Calculated properties

a-In–Ga–Zn–O with cation ratio In:Ga:Zn = 1:2:1, Ga atom (bonded to 4 O; to 5 O without the defect; 2.52 Å from the defect) at an O vacancy (charge +2; the missing O was bonded to 2 In, 1 Ga and 1 Zn; nearest metals In at 2.3 Å, In at 2.5 Å, Ga at 2.5 Å, Zn at 2.5 Å and In at 3.3 Å) by HSE06 on r²SCAN geometries (remark: such values missed their lab check; a learned potential made the glass) → nuclear quadrupole coupling constant C_Q of ⁷¹Ga 14.2 MHz
ferroelectric orthorhombic hafnium oxide, La$_{Hf}$-Zr$_{Hf}$ pair, charge 0, spin 1/2, about C1 symmetry, nucleus: O with 3 Hf at 2.11 to 2.24 Å and 1 La at 2.43 Å, 4.66 Å from the atom with the most spin by r²SCAN on HSE06 geometries (remark: a lower, rearranged state exists; the electron may be partly the host's own) → quadrupolar coupling constant χ of oxygen-17 -1.50 MHz, site spin magnetisation (Voronoi-cell integration) 0.027 electrons
amorphous Al2O3 on amorphous InGaZn4O7, added In atom (bonded to 5 O at 2.02 to 2.32 Å; 2.1 Å into the amorphous Al2O3 from the interface) at In on Al's site (charge 0; 2.1 Å into the amorphous Al2O3 from the interface) in a stack by HSE (remark: one small model of the interface) → In IAO charge (ground state) 1.25 e
α-cristobalite SiO2(101) with 4.9 single silanols per nm², gain peak (mostly the antisymmetric deformation of CH3 bonded to N) in the infrared difference spectrum (after less before, reacting groups only, field normal to the surface, 20 cm-1 line width) of the step Hf-O-H* + SiH(NMe2)3 → Hf-O-SiH(NMe2)2* + HNMe2 (earlier: HfCl4 binds at O-H and loses Cl as HCl, then H2O replaces the grafted group's Cl with OH, releasing HCl (three times)), 1.6 nm² cell by r²SCAN+rVV10 (remark: not checked against measurements; the product may have lower forms) → increase in infrared intensity per cell (equivalent single line of the same height) 11 km/mol
the reaction AlCl4* → AlCl3* + Cl* on Al/Cu-terminated η2-CuAl(001) (axes b < c < a) by harmonic transition-state theory on rev-vdW-DF2 (remark: this method missed its lab check on barriers) → log10 k$_{fwd}$ (s⁻¹) at 200 °C 12.3, log10 k$_{fwd}$ (s⁻¹) at 300 °C 12.4, log10 k$_{fwd}$ (s⁻¹) at 400 °C 12.4, log10 of the reverse rate constant in s⁻¹ at 300 °C, per site at unit coverages 9.0
beta-silicon nitride, point defect Se$_{N}$, charge +2, spin 1/2, on the N site with 3 Si at a mean 1.73 Å, about C3h symmetry, nucleus: Si with 4 N at 1.72 to 1.78 Å, 3.39 Å from the atom with the most spin, mean of 6 alike by HSE (remark: the isotropic part lacks core polarization) → smallest-magnitude principal value of the ²⁹Si hyperfine tensor 5.45 MHz, median-magnitude eigenvalue of A(²⁹Si) 6.66 MHz, ²⁹Si A-tensor eigenvalue of greatest magnitude 6.97 MHz
α-gallium nitride, Al$_{Ga}$-Be$_{Ga}$ pair, charge 0, spin 1/2, about Cs symmetry, nucleus: N with 1 Al at 1.90 Å and 3 Ga at 1.96 Å, 2.91 Å from the atom with the most spin by HSE → ¹⁴N principal hyperfine coupling constant (smallest in magnitude) 1.79 MHz, intermediate-magnitude principal value of the ¹⁴N hyperfine tensor 1.82 MHz, largest-magnitude principal value of the ¹⁴N hyperfine tensor 8.92 MHz, part of the ¹⁴N hyperfine constant a$_{iso}$ due to core-electron spin polarization -2.22 MHz
Ti_Ru substitutional defect at the coincidence-site interface of RuAl(110) and TiN(111) with N termination of TiN, area per solute 1.64 nm², supercell with 13:21 surface cells, rotation angle 11.3°, in-plane strains in TiN of 1.7% and -1.2% by r²SCAN (remark: this method missed its lab check; an idealized interface, with no sites tried inside the TiN; the host has moments that may be an artifact) → Rice-Wang change in cleavage work per impurity atom (negative when embrittling), impurity left on the TiN side of the cleaved interface -0.89 eV, change in work of separation per unit area, solute on the TiN fracture surface -0.09 J m-2
gaseous Se(OH)(OMe), name: hydroxo(methoxo)selenium by G0W0@ωB97X-D3(BJ)//ωB97X-D3(BJ) → BE of occupied level 7 (levels counted from the highest, degeneracies grouped) 16.0 eV, BE of occupied level 8 (levels counted from the highest, degeneracies grouped) 17.3 eV
distorted cubic TaN(100) without adsorbates, N atom (in C6H18N3Sn; bonded to 2 C and Sn, and to Ta of the surface; one of 2 alike) of reacted Sn(NMe2)4 (split into C6H18N3Sn (on Ta) and C2H6N (on Ta)), areal coverage of 0.65 per square nanometer by RPBE ΔSCF on r²SCAN+rVV10 geometries (remark: its lab check passed, but had no case like this; the thin slab distorts; the surface is metastable, as it has a lower form; the slab is probably too thin, so it may be 0.4 eV off; other products may be lower) → binding energy of the N 1s photoemission line (zero at the Fermi level, calibrated using one measured line) 399.18 eV, N 1s core-level shift with respect to the substrate line 0.73 eV
near-interface O vacancy in polar-face SiO$_2$/4H-SiC interface model 3, 0.7 Å into the amorphous SiO2 from interface 1, the Si face, (0001), of 4H-SiC against SiO2, total charge 0, reaction: among the atoms of Si-Si + H2, a step that breaks H-H and forms Si-H and Si-H by RPBE (remark: one path at one site in one model; a more direct path may be much lower; not checked against measurements) → apparent activation energy relative to the separated neutral site and gas-phase H$_2$ 1.55 eV
amorphous In-Ga-Zn oxide (In:Ga:Zn = 2:3:1), In atom (neighbours O at 2.02, 2.09, 2.10, 2.11 and 2.48 Å; nearest metal Ga at 3.13 Å; 5.6 Å from the defect) at an O vacancy holding one H (charge 0; as H on metal; the missing O was bonded to 1 In, 2 Ga and 1 Zn; nearest metals Ga at 1.9 Å, Zn at 2.1 Å, Ga at 2.5 Å, In at 2.7 Å and Ga at 3.3 Å) by LAK on r²SCAN geometries (remark: a learned potential made the glass; it may ionize in a larger cell; this form is never the stable one in HSE06) → s contribution to the local spin moment in the PAW sphere 0.006 electrons, α minus β p-electron population in the atom's PAW sphere 0.003 electrons, on-site d spin population (PAW sphere) 0.001 electrons
O interstitial near the amorphous HfO$_2$/amorphous In$_3$GaZn$_2$O$_8$ interface, in a-HfO$_2$ 1.4 Å from interface 2, nearest neighbours 2 Hf + 1 O when q = 0, 2 Hf + 1 Zn when q = -2 by TASK (remark: one site in one model; the defect moves or rebonds away from this site; not converged with the cell's size; the same calculation in HSE06 missed its lab check) → spacing of the (q/q−1) and (q+1/q) charge transition levels, U_eff = ε(q/q−1) − ε(q+1/q), at q = -1 -1.03 eV
gaseous tBuNHNH2, name: tert-butylhydrazine by G0W0@ωB97X-D3(BJ)//ωB97X-D3(BJ) → BE of occupied level 7 (levels counted from the highest, degeneracies grouped) 13.6 eV, BE of occupied level 8 (levels counted from the highest, degeneracies grouped) 14.7 eV, BE of occupied level 9 (levels counted from the highest, degeneracies grouped) 15.1 eV, BE of occupied level 10 (levels counted from the highest, degeneracies grouped) 15.9 eV, BE of occupied level 11 (levels counted from the highest, degeneracies grouped) 16.8 eV, BE of occupied level 12 (levels counted from the highest, degeneracies grouped) 17.3 eV
zirconium silicate model compound SiF$_3$-OZr(OH)$_3$ undergoing H$_3$PO$_4$-facilitated Si–O hydrolysis in water, with 3 extra explicit water molecules and 1 M etchant, via an associative route by ωB97M-V/SMD//B3LYP-D4 (remark: this method missed its lab check; includes the metal's uptake of water; the metal may hold too few waters; forms with a further bridge, which can be much lower, were left out) → electronic energy ΔE of the prereaction complex referenced to the free reactants -128.7 kJ/mol, E$_{el}$(TS1) − E$_{el}$(separated reactants) for Si–O bond formation with 2 H transfers -92.9 kJ/mol, electronic energy change from the separated reactants to the first intermediate (adduct) -135.4 kJ/mol, electronic energy change from the isolated reactants to transition state 2 (hydrogen transfer) -104.5 kJ/mol, electronic energy of the adduct intermediate IM2 with respect to the separated reactants -121.4 kJ/mol, electronic energy of the third transition state (Si–O bond breaking) with respect to the separated reactants -92.1 kJ/mol
perovskite BaZrO$_3$:Hf (2 Hf_Zr per 8 f.u.), one quasi-random cell, stress-free, space group Cmcm, pseudocubic axes a ≤ b ≤ c by LDA (remark: not checked against measurements; its symmetry isn't settled) → lattice parameter along the a axis 4.134 angstrom, unit-cell dimension b 4.145 angstrom, length of lattice vector c 4.145 angstrom, V/Z 71.01 Å³, average cation–anion–cation bond angle between linked octahedra 171.1 °, largest absolute difference between a cell angle and 90° 0.2 °
gas-phase dissociative electron attachment e⁻ + Sc(NEtMe)2(OH) → Sc(NEtMe)(OH)⁻ (rearranged) + NEtMe by PBE0-D3(BJ)//ωB97X-D3(BJ) (remark: not checked against measurements) → minimum energy thermochemically required for the reaction at 0 K 3.00 eV
planar-constrained layered hexagonal phase of Al$_{0.75}$Sc$_{0.25}$N with 8.33% of the cations replaced by Be and 8.33% of the anions by O, σ = 0, single SQS configuration, Al$_{32}$Sc$_{12}$Be$_4$N$_{44}$O$_4$ by r²SCAN (remark: not checked against measurements) → cell parameter a 3.353 angstrom, unit-cell dimension along the c axis 4.317 angstrom
In vacancy close to the interface between Al$_2$O$_3$ and the cation-terminated (001) surface of In$_{0.5}$Ga$_{0.5}$As, 3.3 Å into the In0.5Ga0.5As from interface 2, the lower cation-terminated (001) face of In0.5Ga0.5As against Al2O3, at a site bonded to 4 As by HSE (remark: one site in one model; one charge is only metastable; the defect moves or rebonds away from this site; this method missed its lab check) → +2/+1 CTL relative to the In$_{0.5}$Ga$_{0.5}$As VBM -0.41 eV, E$_{CBM}$(In$_{0.5}$Ga$_{0.5}$As) − ε(+2/+1) 0.93 eV, ε(+2/+1) − E$_{VBM}$, a-Al$_2$O$_3$ 1.50 eV, energy from the +2/+1 transition level up to the amorphous Al$_2$O$_3$ CBM 3.93 eV
bare α-Al2O3(0001), ligand transfer O* + COF2 → O-COF* + F*, which hands F to a top Al atom (originally bonded to 3 O), 1.37 nm² cell by r²SCAN+rVV10 (remark: the saddle covers only a later part of the step) → Bader atomic charge of the reacting oxygen atom in the transition-state structure -1.43 e, Bader atomic charge of the reacting aluminum atom in the transition-state structure 2.58 e, Bader atomic charge of the reacting carbon atom in the transition-state structure 2.32 e, Bader atomic charge of the reacting fluorine atom in the transition-state structure -0.69 e
amorphous Ga-Zn oxide (Ga:Zn = 2:1), Zn atom (bonded to 3 O; 3.02 Å from the defect) at an O vacancy (charge +2; the missing O was bonded to 2 Ga and 1 Zn; nearest metals Zn at 2.6 Å, Zn at 3.0 Å, Ga at 3.1 Å, Ga at 3.2 Å and Ga at 3.6 Å) by LAK on r²SCAN geometries (remark: such values missed their lab check; a learned potential made the glass) → zinc-67 quadrupolar coupling C_Q 54.8 MHz
SiMe2(NMe2)2 adsorbed on bare InP(110), associative (non-dissociative) adsorption at 0.68 nm⁻² by RPBE-D3//r²SCAN+rVV10 (remark: the same calculation in r2SCAN+rVV10 missed its lab check) → adsorption energy E$_{ads}$ (negative = exothermic) -0.95 eV
InGaZnO$_4$ (amorphous, low density, 4.75 g/cm³), Ga atom (with a share of the trapped electrons; neighbours O at 1.85, 1.97, 2.06 and 2.27 Å; nearest metal Zn at 2.74 Å; 1.43 Å from the defect) at an O vacancy (charge 0; the missing O was bonded to 2 In and 1 Ga; nearest metals Ga at 1.4 Å, In at 2.0 Å, In at 2.0 Å, Ga at 3.1 Å and Zn at 3.1 Å) by r²SCAN (remark: a learned potential made the glass) → n$_s$(defect) − n$_s$(no defect) within the same atom's sphere 0.06
RuO$_4$ on hydroxylated β-Ga$_2$O$_3$(010) (5.8 terminal and 5.8 bridging OH per nm²), associative (non-dissociative) adsorption at 0.73 nm⁻² by HSE06-D3//r²SCAN+rVV10 (remark: not checked against measurements) → adsorption energy E$_{ads}$ (negative = exothermic) -0.63 eV